Simulation summary

When RbCd2AsS [#119] is calculated with DFT-PBE, the formation energy is -0.49 eV/atom.
When ScB3N4 [#25] is calculated with DFT (LDA) (remark: doubtful: it includes the strain energy of another functional's geometry), the formation energy is -0.74 eV/atom.
When Ga2PCl [#187] is calculated with MACE-MPA-0 (machine-learned potential) (remark: doubtful: it includes the strain energy of another functional's geometry), the formation energy is -0.35 eV/atom.
When La2ScAl3O9 [#65] is calculated with DFT-PBE, the formation energy is -3.15 eV/atom.
When HfZrTi2Se8 [#10] is calculated with r²SCAN+D3(BJ), the formation energy is -1.42 eV/atom.
We ran MACE-MPA-0 (machine-learned potential) on YNi2B2C [#139] and found that its formation energy is -0.54 eV/atom.
When RuMnCoSi [F-43m] is calculated with vdW-DF-cx, the formation energy is -0.39 eV/atom.
When RhCuAl2 [#225] is calculated with MACE-MPA-0 (machine-learned potential), the formation energy is -0.64 eV/atom.
We ran DFT-PBE on Fe3CoPt3Ni5 [#25] and found that its formation energy is -0.15 eV/atom.
When Ag2ZnSiSe4 [#164] is calculated with PBE+D3(BJ), the formation energy is -0.07 eV/atom.
We ran MACE-MPA-0 (machine-learned potential) on TiSSe [P21/m] (remark: doubtful: it includes the strain energy of another functional's geometry) and found that its formation energy is -1.19 eV/atom.
When K2CaC2O6 [#166] is calculated with MACE-MPA-0 (machine-learned potential), the formation energy is -2.19 eV/atom.
We ran AM05 on Sr2InTaO6 [P4/mmm] (remark: doubtful: it includes the strain energy of another functional's geometry) and found that its formation energy is -2.66 eV/atom.
When YTi2Co3Si3 [Amm2] is calculated with DFT-PBE, the formation energy is -0.68 eV/atom.
We ran PET-OMat-S (machine-learned potential) on ReFePt2 [#47] (remark: not the ground state) and found that its formation energy is -0.10 eV/atom.
We ran DFT-PBE on Cu5S4Te [#8] and found that its formation energy is -0.19 eV/atom.